Relaxed structures from a DFT study of a neutral Ga atom on Si's site in clean Si(001)-2×1

They can include metastable forms and reference structures, such as a clean host or a free molecule. Learned potentials proposed many of the starting structures, and made any amorphous part.

A slab (GaH32Si223, net moment 1 μB), relaxed in r2SCAN+rVV10 with the first 64 atoms held:
256
Lattice="15.3748 0 0 0 15.3748 0 0 0 32.5" pbc="T T F"
H 1.133 1.922 6
H 2.711 1.922 6
H 4.977 1.922 6
H 6.554 1.922 6
H 8.82 1.922 6
H 10.398 1.922 6
H 12.664 1.922 6
H 14.242 1.922 6
H 1.133 5.766 6
H 2.711 5.766 6
H 4.977 5.766 6
H 6.554 5.766 6
H 8.82 5.766 6
H 10.398 5.766 6
H 12.664 5.766 6
H 14.242 5.766 6
H 1.133 9.609 6
H 2.711 9.609 6
H 4.977 9.609 6
H 6.554 9.609 6
H 8.82 9.609 6
H 10.398 9.609 6
H 12.664 9.609 6
H 14.242 9.609 6
H 1.133 13.453 6
H 2.711 13.453 6
H 4.977 13.453 6
H 6.554 13.453 6
H 8.82 13.453 6
H 10.398 13.453 6
H 12.664 13.453 6
H 14.242 13.453 6
Si 0 1.922 6.968
Si 3.844 1.922 6.968
Si 7.687 1.922 6.968
Si 11.531 1.922 6.968
Si 0 5.766 6.968
Si 3.844 5.766 6.968
Si 7.687 5.766 6.968
Si 11.531 5.766 6.968
Si 0 9.609 6.968
Si 3.844 9.609 6.968
Si 7.687 9.609 6.968
Si 11.531 9.609 6.968
Si 0 13.453 6.968
Si 3.844 13.453 6.968
Si 7.687 13.453 6.968
Si 11.531 13.453 6.968
Si 0 0 8.327
Si 3.844 0 8.327
Si 7.687 0 8.327
Si 11.531 0 8.327
Si 0 3.844 8.327
Si 3.844 3.844 8.327
Si 7.687 3.844 8.327
Si 11.531 3.844 8.327
Si 0 7.687 8.327
Si 3.844 7.687 8.327
Si 7.687 7.687 8.327
Si 11.531 7.687 8.327
Si 0 11.531 8.327
Si 3.844 11.531 8.327
Si 7.687 11.531 8.327
Si 11.531 11.531 8.327
Si 1.923 0 9.68
Si 5.766 0 9.688
Si 9.609 0 9.68
Si 13.453 0 9.688
Si 1.922 3.845 9.68
Si 5.766 3.844 9.687
Si 9.609 3.844 9.68
Si 13.452 3.844 9.687
Si 1.922 7.687 9.681
Si 5.766 7.687 9.688
Si 9.609 7.687 9.68
Si 13.453 7.687 9.688
Si 1.921 11.533 9.683
Si 5.766 11.531 9.688
Si 9.609 11.531 9.681
Si 13.452 11.531 9.688
Si 1.923 1.922 11.034
Si 5.767 1.922 11.048
Si 9.609 1.922 11.034
Si 13.451 1.922 11.048
Si 1.922 5.765 11.038
Si 5.766 5.765 11.05
Si 9.609 5.765 11.036
Si 13.452 5.765 11.05
Si 1.922 9.609 11.036
Si 5.767 9.608 11.049
Si 9.609 9.609 11.035
Si 13.452 9.608 11.049
Si 1.922 13.456 11.04
Si 5.767 13.453 11.05
Si 9.609 13.454 11.036
Si 13.451 13.453 11.05
Si 0.008 1.922 12.397
Si 3.838 1.923 12.399
Si 7.696 1.922 12.4
Si 11.521 1.924 12.4
Si 0.006 5.764 12.402
Si 3.837 5.764 12.402
Si 7.696 5.764 12.402
Si 11.521 5.765 12.402
Si 0.008 9.607 12.4
Si 3.837 9.608 12.401
Si 7.696 9.607 12.402
Si 11.522 9.609 12.401
Si 0.004 13.456 12.403
Si 3.839 13.454 12.404
Si 7.696 13.454 12.403
Si 11.521 13.455 12.402
Si 0.001 0.006 13.761
Si 3.833 0.004 13.76
Si 7.697 0.003 13.762
Si 11.51 0.004 13.76
Si 0.015 3.839 13.759
Si 3.838 3.841 13.761
Si 7.705 3.842 13.761
Si 11.52 3.844 13.762
Si 0.006 7.686 13.761
Si 3.83 7.686 13.76
Si 7.696 7.686 13.762
Si 11.512 7.687 13.76
Si 0.018 11.531 13.756
Si 3.839 11.529 13.76
Si 7.705 11.53 13.759
Si 11.521 11.532 13.76
Si 5.766 0.008 15.099
Si 13.438 0.018 15.098
Si 1.926 3.834 15.141
Si 5.773 3.842 15.096
Si 13.456 3.843 15.093
Si 1.918 7.681 15.141
Si 5.762 7.685 15.096
Si 9.604 7.686 15.149
Si 13.444 7.689 15.094
Si 1.928 11.525 15.141
Si 5.775 11.528 15.095
Si 9.613 11.53 15.147
Si 13.46 11.538 15.086
Si 1.917 15.37 15.134
Si 9.603 0.007 15.15
Si 9.612 3.844 15.15
Si 5.767 5.762 16.444
Si 13.45 5.763 16.439
Si 5.773 9.606 16.446
Si 13.452 9.617 16.434
Si 5.769 13.454 16.436
Si 13.459 13.464 16.429
Si 1.918 1.908 16.506
Si 5.774 1.928 16.456
Si 9.604 1.927 16.529
Si 13.428 1.937 16.462
Si 1.922 5.756 16.508
Si 9.605 5.765 16.521
Si 1.926 9.601 16.51
Si 9.609 9.608 16.519
Si 1.928 13.45 16.504
Si 9.61 13.456 16.512
Si 3.876 1.898 17.83
Si 15.331 1.911 17.827
Si 3.879 5.744 17.832
Si 7.646 5.764 17.847
Si 11.569 5.765 17.838
Si 15.337 5.758 17.828
Si 3.885 9.59 17.834
Si 7.654 9.6 17.85
Si 11.573 9.623 17.835
Si 15.337 9.606 17.825
Si 3.885 13.44 17.83
Si 7.649 13.457 17.834
Si 11.578 13.473 17.82
Si 15.344 13.457 17.822
Si 7.656 1.938 17.868
Si 11.543 1.956 17.88
Si 7.653 -0.001 19.205
Si 11.611 0.007 19.198
Si 3.86 3.813 19.184
Si 15.284 3.831 19.176
Si 7.602 3.866 19.239
Si 3.933 7.663 19.188
Si 7.662 7.677 19.216
Si 11.63 7.692 19.177
Si 15.349 7.682 19.183
Si 3.882 11.516 19.185
Si 7.609 11.535 19.19
Si 15.307 11.534 19.172
Si 11.575 11.56 19.179
Si 3.931 15.354 19.196
Si 15.344 15.369 19.193
Si 11.508 3.891 19.261
Si 9.639 0.047 20.439
Si 1.875 3.824 20.421
Si 1.956 7.678 20.423
Si 9.673 7.726 20.423
Si 1.898 11.521 20.421
Si 9.592 11.614 20.414
Si 1.955 15.366 20.431
Si 9.528 3.988 20.565
Si 13.442 11.544 20.639
Si 5.7 3.808 20.667
Si 13.424 3.827 20.656
Si 5.789 7.638 20.676
Si 13.493 7.675 20.656
Si 5.736 11.505 20.66
Si 5.797 15.346 20.68
Si 13.485 15.367 20.666
Si 1.893 5.75 21.742
Si 9.622 9.675 21.687
Si 1.92 1.911 21.769
Si 9.607 1.978 21.767
Si 1.937 9.6 21.757
Si 1.925 13.44 21.755
Si 9.607 13.509 21.8
Si 9.602 5.971 21.961
Si 5.768 9.574 22.046
Si 13.504 9.618 22.021
Si 5.767 1.888 22.083
Si 13.454 1.911 22.064
Si 5.7 5.705 22.072
Si 13.505 5.741 22.051
Si 5.768 13.411 22.078
Si 13.462 13.443 22.069
Si 7.841 9.574 23.198
Si 11.466 9.588 23.21
Si 3.732 1.791 23.322
Si 11.422 1.802 23.293
Si 7.823 1.855 23.3
Si 0.105 2.015 23.312
Si 0.122 5.635 23.31
Si 3.68 5.841 23.279
Si 11.536 5.768 23.342
Si 3.747 9.477 23.309
Si 0.128 9.713 23.3
Si 0.119 13.331 23.304
Si 3.73 13.531 23.305
Si 11.44 13.567 23.33
Si 7.776 13.201 23.359
Ga 7.536 5.401 23.595
Si 2.826 3.813 24.049
Si 8.534 7.469 23.988
Si 0.99 7.675 24.034
Si 2.85 11.501 24.042
Si 10.521 11.546 24.033
Si 8.707 15.201 24.026
Si 0.991 15.362 24.045
Si 10.536 3.791 24.09
Si 10.815 7.694 24.431
Si 3.206 7.656 24.749
Si 8.311 11.349 24.746
Si 0.608 3.823 24.78
Si 0.63 11.519 24.771
Si 3.21 15.346 24.766
Si 10.921 15.37 24.786
Si 8.368 3.57 24.855

A slab (GaH32Si223, net moment 1 μB), relaxed in r2SCAN+rVV10 with the first 64 atoms held:
256
Lattice="15.3748 0 0 0 15.3748 0 0 0 32.5" pbc="T T F"
H 1.133 1.922 6
H 2.711 1.922 6
H 4.977 1.922 6
H 6.554 1.922 6
H 8.82 1.922 6
H 10.398 1.922 6
H 12.664 1.922 6
H 14.242 1.922 6
H 1.133 5.766 6
H 2.711 5.766 6
H 4.977 5.766 6
H 6.554 5.766 6
H 8.82 5.766 6
H 10.398 5.766 6
H 12.664 5.766 6
H 14.242 5.766 6
H 1.133 9.609 6
H 2.711 9.609 6
H 4.977 9.609 6
H 6.554 9.609 6
H 8.82 9.609 6
H 10.398 9.609 6
H 12.664 9.609 6
H 14.242 9.609 6
H 1.133 13.453 6
H 2.711 13.453 6
H 4.977 13.453 6
H 6.554 13.453 6
H 8.82 13.453 6
H 10.398 13.453 6
H 12.664 13.453 6
H 14.242 13.453 6
Si 0 1.922 6.968
Si 3.844 1.922 6.968
Si 7.687 1.922 6.968
Si 11.531 1.922 6.968
Si 0 5.766 6.968
Si 3.844 5.766 6.968
Si 7.687 5.766 6.968
Si 11.531 5.766 6.968
Si 0 9.609 6.968
Si 3.844 9.609 6.968
Si 7.687 9.609 6.968
Si 11.531 9.609 6.968
Si 0 13.453 6.968
Si 3.844 13.453 6.968
Si 7.687 13.453 6.968
Si 11.531 13.453 6.968
Si 0 0 8.327
Si 3.844 0 8.327
Si 7.687 0 8.327
Si 11.531 0 8.327
Si 0 3.844 8.327
Si 3.844 3.844 8.327
Si 7.687 3.844 8.327
Si 11.531 3.844 8.327
Si 0 7.687 8.327
Si 3.844 7.687 8.327
Si 7.687 7.687 8.327
Si 11.531 7.687 8.327
Si 0 11.531 8.327
Si 3.844 11.531 8.327
Si 7.687 11.531 8.327
Si 11.531 11.531 8.327
Si 1.922 -0.001 9.682
Si 5.766 0 9.688
Si 9.609 0 9.681
Si 13.453 0.001 9.688
Si 1.922 3.844 9.681
Si 5.766 3.844 9.688
Si 9.609 3.844 9.68
Si 13.453 3.844 9.688
Si 1.922 7.687 9.681
Si 5.766 7.687 9.688
Si 9.609 7.687 9.68
Si 13.453 7.687 9.687
Si 1.922 11.531 9.681
Si 5.766 11.531 9.688
Si 9.609 11.531 9.68
Si 13.452 11.531 9.688
Si 1.922 1.922 11.036
Si 5.767 1.923 11.049
Si 9.609 1.922 11.036
Si 13.452 1.922 11.05
Si 1.922 5.766 11.037
Si 5.767 5.766 11.05
Si 9.609 5.766 11.035
Si 13.452 5.766 11.05
Si 1.923 9.609 11.036
Si 5.767 9.609 11.049
Si 9.609 9.609 11.035
Si 13.452 9.609 11.049
Si 1.922 13.451 11.038
Si 5.767 13.453 11.049
Si 9.609 13.453 11.035
Si 13.451 13.453 11.049
Si 0.008 1.923 12.401
Si 3.837 1.924 12.401
Si 7.696 1.922 12.402
Si 11.522 1.923 12.402
Si 0.007 5.767 12.401
Si 3.837 5.766 12.401
Si 7.696 5.766 12.402
Si 11.522 5.766 12.402
Si 0.007 9.608 12.399
Si 3.837 9.609 12.4
Si 7.696 9.607 12.401
Si 11.522 9.609 12.401
Si 0.004 13.451 12.401
Si 3.838 13.453 12.403
Si 7.696 13.452 12.402
Si 11.521 13.452 12.402
Si 0.009 -0.001 13.757
Si 3.832 0.003 13.76
Si 7.698 0 13.761
Si 11.513 0 13.759
Si 0.015 3.846 13.76
Si 3.837 3.846 13.761
Si 7.706 3.845 13.761
Si 11.522 3.845 13.762
Si 0.007 7.689 13.76
Si 3.83 7.688 13.761
Si 7.697 7.687 13.762
Si 11.513 7.688 13.761
Si 0.008 11.528 13.759
Si 3.838 11.529 13.76
Si 7.705 11.529 13.76
Si 11.519 11.529 13.761
Si 1.92 0.001 15.14
Si 5.765 0.003 15.095
Si 9.605 0.002 15.148
Si 1.926 3.848 15.142
Si 5.774 3.846 15.095
Si 9.614 3.846 15.149
Si 13.457 3.846 15.095
Si 1.918 7.691 15.142
Si 5.763 7.686 15.097
Si 9.605 7.686 15.15
Si 13.446 7.688 15.093
Si 1.923 11.533 15.135
Si 5.774 11.526 15.094
Si 9.612 11.527 15.149
Si 13.45 11.522 15.097
Si 13.448 15.373 15.088
Si 5.775 1.926 16.445
Si 13.454 1.919 16.436
Si 5.771 5.765 16.447
Si 13.45 5.769 16.443
Si 5.769 9.606 16.449
Si 5.769 13.45 16.437
Si 13.454 13.45 16.435
Si 1.922 1.924 16.507
Si 9.613 1.924 16.519
Si 1.922 5.77 16.513
Si 9.61 5.767 16.523
Si 1.915 9.617 16.505
Si 9.604 9.606 16.524
Si 13.436 9.6 16.453
Si 1.926 13.452 16.506
Si 9.61 13.451 16.514
Si 3.882 1.926 17.826
Si 7.657 1.931 17.849
Si 11.576 1.922 17.837
Si 15.337 1.924 17.829
Si 3.883 5.774 17.835
Si 7.652 5.767 17.85
Si 11.57 5.767 17.846
Si 15.336 5.772 17.834
Si 3.874 9.623 17.826
Si 15.331 9.614 17.829
Si 3.885 13.449 17.83
Si 7.649 13.449 17.835
Si 11.572 13.447 17.831
Si 15.342 13.454 17.824
Si 7.65 9.599 17.855
Si 11.552 9.59 17.863
Si 3.925 0 19.177
Si 15.35 -0.001 19.183
Si 3.877 3.846 19.185
Si 11.574 3.844 19.198
Si 15.291 3.846 19.185
Si 7.622 3.852 19.219
Si 3.909 7.708 19.179
Si 7.647 7.677 19.227
Si 11.573 7.665 19.241
Si 15.33 7.697 19.19
Si 3.884 11.535 19.2
Si 7.607 11.53 19.199
Si 11.567 11.53 19.198
Si 15.3 11.537 19.184
Si 7.658 15.372 19.192
Si 11.622 15.37 19.186
Si 1.958 0 20.424
Si 1.89 3.843 20.421
Si 1.94 7.695 20.424
Si 1.894 11.533 20.43
Si 9.582 11.511 20.435
Si 9.648 15.346 20.424
Si 9.606 3.845 20.459
Si 9.602 7.625 20.523
Si 5.789 15.373 20.649
Si 5.729 3.863 20.662
Si 13.434 3.851 20.671
Si 5.761 7.709 20.661
Si 13.478 7.697 20.671
Si 5.744 11.533 20.681
Si 13.436 11.54 20.657
Si 13.496 15.372 20.654
Si 9.679 1.898 21.74
Si 1.885 5.768 21.746
Si 1.932 1.922 21.755
Si 1.931 9.612 21.765
Si 9.611 9.601 21.785
Si 9.62 13.434 21.77
Si 1.93 13.456 21.761
Si 9.629 5.682 21.913
Si 5.743 1.925 22.035
Si 5.669 5.793 22.04
Si 13.482 1.914 22.052
Si 13.473 5.781 22.073
Si 5.785 9.617 22.096
Si 13.472 9.629 22.062
Si 5.77 13.467 22.072
Si 13.469 13.457 22.063
Si 7.793 1.94 23.234
Si 3.734 1.822 23.31
Si 11.462 1.83 23.285
Si 0.125 2.029 23.301
Si 0.109 5.664 23.309
Si 3.674 5.893 23.283
Si 3.74 9.512 23.317
Si 11.45 9.548 23.305
Si 0.121 9.725 23.31
Si 0.122 13.351 23.309
Si 7.804 13.377 23.316
Si 3.738 13.568 23.312
Si 11.443 13.561 23.305
Si 11.487 5.868 23.352
Si 7.823 9.779 23.355
Ga 7.554 5.89 23.476
Si 1.006 0.004 24.044
Si 2.842 3.853 24.035
Si 0.994 7.694 24.046
Si 2.855 11.54 24.049
Si 8.774 15.366 24.02
Si 8.66 3.936 24.051
Si 8.757 7.797 24.11
Si 10.541 11.557 24.055
Si 10.945 3.834 24.384
Si 10.984 7.734 24.743
Si 3.226 0.007 24.77
Si 10.978 0.014 24.752
Si 0.625 3.844 24.76
Si 3.211 7.694 24.769
Si 0.634 11.539 24.768
Si 8.321 11.593 24.797
